DFT results

Compound & System & Method & Remark & Result \\
\hline
a-SiO₂ (4.1 OH/nm²) & band of the O-H stretch of OH bonded to Si (2 modes per cell) at the reacting site before the step O-H* + SiPh(OMe)3 → O-SiPh(OMe)2* + MeOH, 1.5 nm² cell & GGA-PBEsol & not checked against measurements; one small patch, and a learned potential made the glass & infrared intensity (per cell, field normal to the surface) 67 km/mol \\
amorphous Si₃N₄ surface terminated with 4.3 NH₂ and 4.3 NH groups per nm² & band of the antisymmetric Si-N stretch of NH bonded to two Si (one mode per cell), 1.2 nm² cell & GGA-PBEsol & not checked against measurements; one small patch, and a learned potential made the glass; rough, from few k-points & infrared intensity (per cell, summed over both in-plane directions) 300 km/mol \\